Simulation summary

formula; space group; method; remark; result
orthorhombic Mg2WO5; Cmcm; rMS-RPBEl; -; hole effective mass (harmonic mean over directions) 1.891 m_e
cubic CsRbAuI; F-43m; r²SCAN; -; hole effective mass (harmonic mean over directions) 1.014 m_e
hexagonal KNbTe2; P-6m2; WC+SOC; doubtful; hole effective mass (harmonic mean over directions) 0.804 m_e
trigonal PbCd3S2Te2; P3m1; r²SCAN; -; hole effective mass (harmonic mean over directions) 0.363 m_e
hexagonal AuCuGa2O4; P-6m2; mBEEF; doubtful: the cell isn't fully relaxed; hole effective mass (harmonic mean over directions) 0.428 m_e
monoclinic Sr2InSbO6; C2/m; HSE06; doubtful; hole effective mass (harmonic mean over directions) 1.697 m_e
monoclinic Sr4As2ClBr; P2/m; EV93; -; hole effective mass (harmonic mean over directions) 0.810 m_e
Mg2CdHgZnSe5; Cm; LDA; -; hole effective mass (harmonic mean over directions) 0.219 m_e
monoclinic Sr6As3P; Cm; PBEsol+D3; -; hole effective mass (harmonic mean over directions) 0.283 m_e
monoclinic B4N3P; Cm; AM05; -; hole effective mass (harmonic mean over directions) 0.315 m_e
tetragonal Cs2MoOCl5; I4mm; GGA-PBEsol; -; "hole effective mass (harmonic mean over directions) 2.584 m_e; Hill-averaged shear modulus G_H 5.94 GPa; Hill-averaged Young's modulus 15.12 GPa; elastic stiffness constant C11 18.10 GPa; elastic stiffness constant C12 5.55 GPa; elastic stiffness constant C13 8.50 GPa"
triclinic Ag2InAlS2Se2; P1; r²SCAN; -; hole effective mass (harmonic mean over directions) 0.505 m_e
Bi3SbSeTe5; Cm; r2SCAN+D4; -; "hole effective mass (harmonic mean over directions) 0.201 m_e; ΔH_mix relative to Sb4SeTe5 (C2/m) and Bi4SeTe5 (C2/m) 3.642 meV per atom"
rhombohedral K6Au2Se3S; R3; r2SCAN+D3(BJ)-ATM; doubtful; hole effective mass (harmonic mean over directions) 2.665 m_e
rhombohedral CsScS2; R-3m; r2SCAN+rVV10; -; hole effective mass (harmonic mean over directions) 0.530 m_e
tetragonal InGa2P2As; I-4m2; optB88-vdW; -; hole effective mass (harmonic mean over directions) 0.086 m_e
rhombohedral RbVF6; R-3m; GGA-PBEsol; -; hole effective mass (harmonic mean over directions) 4.479 m_e
monoclinic LaScIn2N4; C2/m; r²SCAN; -; hole effective mass (harmonic mean over directions) 0.621 m_e
rhombohedral BaSnS3; R-3c; r²SCAN; -; hole effective mass (harmonic mean over directions) 0.780 m_e
Ac4Se3SCl4; P-43m; EV93; doubtful; hole effective mass (harmonic mean over directions) 1.772 m_e
rhombohedral PbHgZn2S4; R3m; r2SCAN+rVV10; -; hole effective mass (harmonic mean over directions) 0.568 m_e
RbScSe2; P-3m1; TASK; -; hole effective mass (harmonic mean over directions) 0.481 m_e
tetragonal Na2CdCl2Br2; I4/mmm; r²SCAN; -; hole effective mass (harmonic mean over directions) 1.580 m_e
RaMgAsH; P3m1; r²SCAN; -; hole effective mass (harmonic mean over directions) 0.868 m_e